Computed values

- aqueous cleavage of the Si-H bond of SiH(SiH3)2-H (a cluster model of silicon) by two HF, extra explicit H2O: 3, etchant: 1 mol/L, preassociated, mechanism: associative: DLPNO-CCSD(T)/CBS//B3LYP-D4 plus ωB97M-V/SMD solvation (remark: this method missed its lab check) Gibbs free energy barrier at 25 °C (largest rise from the reactants or any preceding minimum) 108.6 kJ mol⁻¹, log10 k (Eyring, per bond, k in s⁻¹, 25 °C, 1 M preassociated etchant) -6.2
- aqueous reaction of HF with Si(OH)3–NH2 (a molecular model of silicon nitride) to cleave the Si–N linkage, associative attack at 1 molar etchant, with 3 more water molecules included explicitly: ωB97M-V/C-PCM//B3LYP-D4 (remark: this method missed its lab check; ωB97M-V's Si-N barriers are far below those from measured etch rates) Gibbs free energy barrier at 25 °C (largest rise from the reactants or any preceding minimum) 18.5 kJ mol⁻¹, decadic logarithm of the Eyring–Polanyi rate per bond in s⁻¹ at 25 °C with etchant at 1 mol dm⁻³ 9.5
- the aqueous cleavage of the Si-N bond of Si(CH3)(OH)2-NHSiH3 (a cluster model of SiCN) by F⁻, 3 further explicit waters, etchant at 1 mol/L, associative path: DLPNO-CCSD(T)/CBS//B3LYP-D4 plus ωB97M-V/SMD solvation (remark: this method missed its lab check; ωB97M-V's Si-N barriers are far below those from measured etch rates) Gibbs free energy barrier at 25 °C (largest rise from the reactants or any preceding minimum) 81.9 kJ mol⁻¹, decadic logarithm of the Eyring–Polanyi rate per bond in s⁻¹ at 25 °C with etchant at 1 mol dm⁻³ -1.6
- rupture of the Al–O linkage of Al(OH)2(H2O)–OSi(OH)3 (a molecular model of aluminum silicate) on reaction with HF in water, 1 M etchant, 3 more waters treated explicitly, bond from the metal to the incoming group forms first: r2SCAN-D4/SMD//B3LYP-D4 (remark: this method missed its lab check; the metal has fewer neighbors than in many solids, so may react far more easily than its film; the metal may hold too few waters; ωB97M-V's barriers on metals are below measured ones; forms with a further bridge, which can be much lower, were left out) Gibbs free energy barrier at 25 °C (largest rise from the reactants or any preceding minimum) 42.4 kJ mol⁻¹, decadic logarithm of the Eyring–Polanyi rate per bond in s⁻¹ at 25 °C with etchant at 1 mol dm⁻³ 5.4
- acetic acid-induced Si–O scission in Si(OH)2F-OSiH3 (a cluster mimicking SiO2) in aqueous medium, associative attack at 1 molar etchant, with 3 more water molecules included explicitly: ωB97M-V/C-PCM//B3LYP-D4 (remark: this method missed its lab check) Gibbs free energy barrier at 25 °C (largest rise from the reactants or any preceding minimum) 78.3 kJ mol⁻¹, decadic logarithm of the Eyring–Polanyi rate per bond in s⁻¹ at 25 °C with etchant at 1 mol dm⁻³ -0.9
- aqueous reaction of H3PO4 with Si(NH2)2(OH)–NH2 (a molecular model of silicon nitride) to cleave the Si–N linkage, 3 additional explicit waters, etchant concentration 1 mol/L, associative mechanism, alternative to the lowest-energy path located: ωB97M-V/C-PCM//B3LYP-D4 (remark: this method missed its lab check; ωB97M-V's Si-N barriers are far below those from measured etch rates) Gibbs free energy barrier at 25 °C (largest rise from the reactants or any preceding minimum) 40.3 kJ mol⁻¹
- aqueous-phase reaction of HF, aided by H3O⁺, with the silicon nitride model compound Si(NH2)2F-NHSiH3 to break the Si–N bond, extra explicit H2O: 3, etchant: 1 mol/L, preassociated, mechanism: associative: r2SCAN-D4/SMD//B3LYP-D4 (remark: this method missed its lab check; probably overstates the barrier, as another protonated group would leave first; ωB97M-V's Si-N barriers are far below those from measured etch rates) Gibbs free energy barrier at 25 °C (largest rise from the reactants or any preceding minimum) 26.8 kJ mol⁻¹, log10 k (Eyring, per bond, k in s⁻¹, 25 °C, 1 M preassociated etchant) 8.1
- Si–Ge bond oxidation by peracetic acid in water (SiF3–GeH3 cluster model of SiGe), with 3 extra water molecules treated explicitly, 1 mol L⁻¹ etchant, oxidation via a multistep mechanism: LC-ωPBE-D3(BJ)/SMD//B3LYP-D4 (remark: this method missed its lab check; ωB97M-V's barriers for Ge and SiGe are far above those from measured etch rates) Gibbs free energy barrier at 25 °C (largest rise from the reactants or any preceding minimum) 65.7 kJ mol⁻¹, decadic logarithm of the Eyring–Polanyi rate per bond in s⁻¹ at 25 °C with etchant at 1 mol dm⁻³ 1.3